Simulation summary

orthorhombic NaPt2B2 in Fddd, #70 was studied in r2SCAN, where its magnetization M equals 0.0 Bohr magnetons per atom.